Computed values

Task: estimate the HSE result for Hf on Si's site next to Hf on Si's site in β-Si3N4 (P63/m) (charge -1, spin 1/2, about C1 symmetry).
Answer: net unpaired spin on all hafnium atoms combined 0.57 electrons, net unpaired spin on all nitrogen atoms combined 0.29 electrons and net unpaired spin on all silicon atoms combined 0.14 electrons

Q: What does r²SCAN+rVV10//rev-vdW-DF2 give for cyclo[C(CH2)CHCHCHCH] on ZrSi2(021), Si-terminated, axes c < a < b (remark: the same calculation in rev-vdW-DF2 missed its lab check)?
A: The surface binding energy of the adsorbate, Eb (negative if bound) is -2.60 eV and the reaction energy of formation from gaseous CH4 and gaseous H2 is 6.24 eV.

Q: What does RPBE give for bismuth grain-boundary diffusion along the CSL Σ5 (310)[001] symmetric tilt boundary in face-centred cubic rhodium (remark: the same calculation in r2SCAN missed its lab check; may depend on the cell's width)?
A: The minimum activation energy over directions, referenced to bulk diffusion is -0.94 eV and the activation energy in the easiest direction minus the bulk value, plus the segregation energy is -2.07 eV.

Task: estimate the HSE result for Te on O's site in β-Ga2O3 (C2/m) (charge +1, spin 1/2, on the O site with 3 Ga at a mean 1.91 Å, about Cs symmetry, nucleus: Te with 4 Ga at 2.51 to 3.11 Å and 2 O at 2.74 Å, part of the defect and with the most spin) (remark: this charge is never the stable one; the isotropic part lacks core polarization; in a test radical the isotropic part was over 25% off the all-electron value).
Answer: principal component of the ¹²⁵Te A tensor smallest in absolute value 284 MHz, ¹²⁵Te hyperfine coupling, principal component of middle absolute value 285 MHz and principal hyperfine constant A of ¹²⁵Te with the greatest absolute value -2194 MHz

Task: estimate the RPBE on r²SCAN+rVV10 geometries result for a shorted FeCAP made of (001)-oriented Pca21 ZrO2 and W(110) electrodes (8 cation planes thick, bcc W strained to fit the film, abrupt single-domain model, polarization counted from cubic fluorite, with 1/2 F added for each outermost cation at its top interface, polarized toward the top interface) (remark: not checked against measurements; includes any change in the interface's reconstruction).
Answer: energy change from the stoichiometric interface (relative to F2 at 0 K, uncorrected) -3.41 eV per F added

Q: What does LC-ωPBE-D3(BJ)/SMD//B3LYP-D4 give for the aqueous cleavage of the Si-Si bond of SiF3-SiH3 (a cluster model of silicon) by HF2⁻ with NH4⁺ (3 further explicit waters, etchant at 1 mol/L, its parts already together, associative path) (remark: this method missed its lab check)?
A: The activation free energy ΔG‡ from the isolated reactants to TS1 at 25 °C (H transfer with formation of the Si-F bond) is 22.7 kJ/mol, the ΔG(INT1, adduct) at 25 °C relative to separated reactants is -6.0 kJ/mol, the free energy of the Si–F bond-forming/H-transfer transition state TS2 at 25 °C relative to the reactants at infinite separation is 16.7 kJ/mol, the Gibbs free energy of the second intermediate (adduct) relative to the separated reactants at 25 °C is 7.2 kJ/mol, the Gibbs energy of the third transition state relative to the separated reactants (Si-Si breaks and H transfer, 25 °C) is 69.2 kJ/mol and the ΔGPC relative to isolated reactants (T = 25 °C) is -140.9 kJ/mol.

Task: estimate the BEEF-vdW + harmonic transition-state theory on rescaled rev-vdW-DF2 geometries and vibrations result for diffusion of subsurface H toward the Pd(111) surface (15.1×10¹⁴ H atoms/cm² adlayer (9 per cell), weakest-bound atom, others on the surface, most stable site 2.15–4.3 Å deep → most stable site ≤ 2.15 Å deep, no tunneling correction) (remark: not checked against measurements).
Answer: base-10 logarithm of the rate constant in s⁻¹ at 200 °C 10.0, base-10 logarithm of the rate constant in s⁻¹ at 300 °C 10.3 and base-10 logarithm of the rate constant in s⁻¹ at 400 °C 10.6

Task: estimate the LAK on r²SCAN geometries result for an O atom (bonded to 2 In and 2 Zn; to 1 In and 2 Zn without the defect; 3.66 Å from the defect) at interstitial H (charge -1; as a hydroxyl; nearest metals In at 2.4 Å, Zn at 2.5 Å, In at 2.7 Å, In at 2.9 Å and In at 2.9 Å) in amorphous In-Zn-O with In:Zn = 5:1 (remark: such values missed their lab check; a learned potential made the glass; it may ionize in a larger cell; metals trap two of the electrons, and in HSE06 such forms are almost never as stable as charge +1).
Answer: ¹⁷O NMR quadrupolar coupling parameter C_Q 1.84 MHz

Q: What does GGA-PBEsol give for a 6-atom bismuth cluster on oxygen-covered Mo(110) (1/2 monolayer, three-fold hollows, 2×1) (most stable cluster geometry obtained, surface reaction not included) (remark: the same calculation in r2SCAN+rVV10 missed its lab check; a larger cell may hold a lower, longer shape; rests on an intact structure that is metastable against reacting with the surface; the flat form isn't level)?
A: The detachment energy of one atom to an isolated adatom is 0.00 eV.

Q: What does DD-PBE0 give for interstitial hydrogen in amorphous InGaZnO4 quenched at 3 K/ps (Δμ = 0 relative to ½H2, EF = CBM, sample 6 with 168 atoms) (remark: a learned potential made the glass; the activation energy is too high, to judge by measurements)?
A: The ΔEf(min) + ΔEm(long-range) for charge state +1 is 0.46 eV.

Q: What does DD-RSH-CAM give for a Nb dopant on an Al site (Nb_Al) in rhombohedral lanthanum aluminate (remark: less sure for a partly filled d or f shell; r2SCAN misplaces the host's 4f levels; the host's gap may be too wide)?
A: The (+/2+) double donor level above the valence band is 4.56 eV, the (+/2+) double donor level below the conduction band is 1.86 eV, the (0/+) donor level above the valence band is 5.15 eV, the (0/+) donor level below the conduction band is 1.26 eV, the (-/0) acceptor level above the valence band is 5.78 eV and the (-/0) acceptor level below the conduction band is 0.64 eV.

Task: estimate the rev-vdW-DF2 result for P at a subsurface interstitial site of Pt(111) (P: 2.1 at./nm², strongest-binding site ≤ 2.15 Å deep) (remark: this method missed its lab check on pure metals).
Answer: P absorption energy E_abs referenced to gas-phase PH3 − 3/2 H2 (negative values are exothermic) -1.32 eV and energy relative to adsorbed P 1.12 eV

Task: estimate the HSE result for the O vacancy complexed with a C dopant on an O site (V_O–C_O) in sapphire (alumina) (M_tot = 0 μ_B at q = +2, M_tot = 1 μ_B at q = +1, metastable state at q = +2).
Answer: (+/2+) double donor level above the valence band 2.62 eV and (+/2+) double donor level below the conduction band 5.49 eV

Task: estimate the HSE result for a Sc dopant on a Hf site complexed with a Sc dopant on a Hf site (Sc_Hf–Sc_Hf) in o-hafnium oxide (#29) (energetically preferred configuration in each charge state) (remark: not checked against measurements).
Answer: P_min (q = 0), lowest principal value of the elastic dipole tensor Pij (P > 0 for expansion) -1.7 eV, second-largest principal component of the elastic dipole tensor for charge state 0 (positive if the defect expands the lattice) 6.8 eV and largest principal value of the elastic dipole tensor in charge state 0 (positive for lattice expansion) 10.6 eV

Q: What does HSE06 + transition-state theory with a kT/h prefactor give for oxygen vacancy near the a-Al2O3/a-SiO2 interface (5.2 Å into the amorphous Al2O3 from interface 1, total charge 0, reaction: among the atoms of the O vacancy + H2, a step that breaks Al-O, Al-H, Al-H, Al-O, Al-H and Al-O and forms Al-O, Al-O, Al-O and Al-H) (remark: one path at one site in one model; a more direct path may be much lower; not checked against measurements)?
A: The log10 kf (kf in s⁻¹, ZPE-corrected) at 125 °C is 6.3 and the log10 kf (kf in s⁻¹, ZPE-corrected) at 400 °C is 9.2.

Task: estimate the r²SCAN result for RuSi (Pm-3m) (in uniaxial strain normal to (111), lateral lattice held) (remark: past the first instability in r2SCAN).
Answer: relative change in volume ΔV/V0 under 63% tensile strain 63.0 %, relative change in volume ΔV/V0 under 66% tensile strain 66.0 %, relative change in volume ΔV/V0 under 69% tensile strain 69.0 % and relative change in volume ΔV/V0 under 72% tensile strain 72.0 %

Task: estimate the PBEsol ΔSCF on r²SCAN+rVV10 geometries result for a surface In atom (bonded to 5 O, and to Br of the adsorbate; 1.6 Å below the adsorbate-free surface's top heavy atom) beside reacted HBr (split into Br (on In) and H (on O)) on hydroxylated bixbyite In2O3(111) surface with 3.4 bridging OH groups per nm² (adsorbed at an areal density of 0.56/nm²) (remark: its lab check passed, but had no case like this; other products may be lower).
Answer: In 3d5/2 core-level shift with respect to the substrate line 0.58 eV

Q: What does RPBE + transition-state theory with r²SCAN vibrations give for an adatom of palladium on the (001)-oriented surface of MnP-type PdSi terminated by silicon atoms (most stable termination, unreconstructed) (remark: the same calculation in r2SCAN missed its lab check on pure metals' adatoms; its lowest form is 2 × Si vacancy plus 2 × Si adatom plus Pd adatom; a lower path may exist; a lower form of the defect may exist; may depend on the cell's size; this ideal face wouldn't be stable in equilibrium)?
A: The log10 of the defect diffusion coefficient along [010] in cm²/s at 300 °C is -12.5.

Task: estimate the rev-vdW-DF2 result for the TiSi2(131) surface step CH3CH2CH2CH(ad) → CH3CH2CH2C(ad) + H(ad) (Strukturbericht C54, Si/Ti-terminated, cell edges a < b < c) (remark: this method missed its lab check).
Answer: forward activation barrier from the adsorbed reactant 0.79 eV

Q: What does HSE give for S on Si's site next to interstitial Ni in diamond cubic Si (Fd-3m) (in its lowest form at each charge)?
A: The relaxation volume in charge state 0 is 2.9 Å3, the lower bound over defect orientations of the formation energy change per unit tensile biaxial strain in the (001) plane, defect charge 0 is -124 meV/%, the maximum dE_f/dε over defect orientations for biaxial tensile strain in the (001) plane, charge state 0 is 28 meV/%, the lowest slope of formation energy vs. tensile strain among defect orientations, uniaxial stress along [110], charge 0 is -153 meV/% and the dE_f/dε for uniaxial stress ∥ [110] (ε > 0 in tension, q = 0, max. over orientations) is 37 meV/%.

Task: estimate the r²SCAN+rVV10 on r²SCAN geometries result for cleavage along the (110) plane of SnO2 (tin dioxide) (#136) (rutile structure, cleaved between atomic layers 0.75 Å apart, both surfaces O-terminated) (remark: not checked against measurements).
Answer: Griffith work of fracture after relaxation in a 1×1 in-plane cell (both fracture surfaces together) 3.11 J/m², rigid decohesion energy (sum over both surfaces, no relaxation) 3.86 J/m² and maximum traction under rigid separation (estimated at the r2SCAN peak-traction opening) 28.8 GPa

Q: What does LAK on r²SCAN geometries give for an O atom (bonded to 2 Ga and 1 Zn; 3.35 Å from the defect) at an O vacancy (charge +2; the missing O was bonded to 1 Ga and 2 Zn; nearest metals Zn at 2.5 Å, Zn at 2.5 Å, Ga at 2.8 Å, Ga at 3.1 Å and Ga at 3.4 Å) in amorphous Ga-Zn-O with Ga:Zn = 1:1 (remark: such values missed their lab check; a learned potential made the glass; includes a lasting rearrangement of the glass)?
A: The ¹⁷O NMR quadrupolar coupling parameter C_Q is 3.52 MHz.

Task: estimate the r²SCAN+rVV10 result for a surface Ir atom (bonded to H and 9 Ir, and to C of the adsorbate; 0.3 Å above the adsorbate-free surface's top heavy atom) beside the adsorbed product of the step C5H5* → C5H4* + H* (earlier: Cp is adsorbed alone) on pristine Ir(111) (adsorbed at an areal density of 0.98/nm²) (remark: the product may have lower forms).
Answer: r(Ir-H) 1.81 angstrom, Ir-Ir bond length (min) 2.71 angstrom, longest Ir–Ir bond 2.93 angstrom and surface–adsorbate Ir–C bond length 2.07 angstrom

Q: What does DD-PBE0 on HSE06 geometries give for Rh on a lattice site (Rh_C) in diamond (carbon) (charge 0, spin 1/2, about C3v symmetry, nucleus: C with 3 C at 1.49 Å and 1 Rh at 1.83 Å, with the most spin)?
A: The carbon-13 contact hyperfine coupling is 44.8 MHz, the dipolar ¹³C hyperfine coupling constant T (A∥ = a_iso + 2T) is 41.5 MHz and the site spin magnetisation (Voronoi-cell integration) is 0.324 electrons.

Task: estimate the r²SCAN result for grain-boundary diffusion of S along the Σ11 (113)[1-10] symmetric tilt boundary of fcc Au (remark: this method missed its lab check).
Answer: relative stability of substitutional S (energy above the lowest-energy S state there) 0.00 eV, substitutional sulfur–gold vacancy pair energy relative to the most stable sulfur state there 0.04 eV and relative energy of the S interstitial or interstitialcy, referenced to the most stable S state there 0.58 eV

Q: What does r²SCAN+rVV10 give for a gain peak (mostly the scissor of CH2 bonded to two C) in the infrared difference spectrum (after less before, reacting groups only, field normal to the surface, 20 cm-1 line width) of the step O-H* + Ir(MeCp)(chd) → O-Ir(chd)* + MeCpH (chd = 1,3-cyclohexadiene) on Q³ α-cristobalite SiO2(101) surface (4.9 SiOH nm⁻²) (cell area 1.6 nm²) (remark: not checked against measurements; the product may have lower forms)?
A: The infrared intensity per cell of a single line as high as the gain peak is 1.5 km/mol.

Q: What does HISS give for a Ru interstitial (Ru_i) in zinc-blende gallium arsenide (#216) (total spin moment of 0 μB in the +2 charge state and 1 μB in the +1 charge state) (remark: such values missed their lab check)?
A: The photon energy of vertical emission on electron capture at charge +2, if radiative is 1.28 eV, the vertical photoionization energy for electron emission from charge state +1 is 1.70 eV and the vertical absorption energy for exciting a valence band electron to the defect at charge +2 is 0.44 eV.

Task: estimate the HSE06 ΔSCF on r²SCAN+rVV10 geometries result for a Cl atom (bonded to Si of the surface) of reacted ClF3 (split into Cl (on Si) and 3 × F (on Si)) on Si0.5Ge0.5(100), with OH on each dimer's Si and H on its Ge, on alternate sides of the row (coverage 0.82 per nm²) (remark: one random arrangement of the alloy; other products may be lower).
Answer: binding energy Eb of the chlorine 2p3/2 level with respect to the vacuum level of the surface without adsorbates (calibrated to one measured line) 204.39 eV

Q: What does rev-vdW-DF2 give for solid Os(C6H8)(C6H6) (C6H8 has SMILES C1=CCCC=C1) (molecular crystal in P212121, 4 formula units in the primitive cell, hypothetical structure modelled on the Ru analogue) (remark: this method missed its lab check on differences between like compounds; probably too high, as the crystal has no thermal expansion or disorder)?
A: The entropy of sublimation at 298 K and 1 bar is 207 J/(mol K).

Q: What does r²SCAN give for an O atom (bonded to 2 In and 1 Ga; 3.83 Å from the defect) at an O vacancy (charge +2; the missing O was bonded to 1 In and 2 Ga; nearest metals Ga at 2.2 Å, Ga at 2.4 Å, Ga at 2.8 Å, Ga at 2.8 Å and In at 2.9 Å) in amorphous In-Ga-O with In:Ga = 1:5 (remark: such values missed their lab check; a learned potential made the glass)?
A: The ¹⁷O NMR quadrupolar coupling parameter C_Q is 5.17 MHz and the EFG asymmetry parameter η is 0.34.

Task: estimate the r²SCAN+rVV10 result for the reaction GeH4(g) + NH2* → NH(GeH3)* + H2(g) (exchange with a surface group; the two bonds swap partners) at a surface Al atom on otherwise H-covered AlN(0001) (H on three top atoms in four, a neighbouring Al bears H, 1.00 nm² cell) (remark: the surface rearranged as it relaxed).
Answer: Bader charge of the reacting N atom at the transition state -1.84 e and Bader charge of the reacting Ge atom at the transition state 1.51 e

Q: What does r²SCAN+rVV10 give for the reaction GeCl4(g) + H* → GeCl3* + HCl(g) (exchange with a surface group; the two bonds swap partners) at a surface Ge atom on H-passivated Ge(110) (1.36 nm² surface cell) (remark: not checked against measurements)?
A: The Ea from the adsorbed state is 2.14 eV, the TS energy vs. separated reactants is 1.84 eV, the backward barrier from the adsorbed products is 2.26 eV and the effective energy barrier including the desorption step (largest climb from any state to any later state) is 2.14 eV.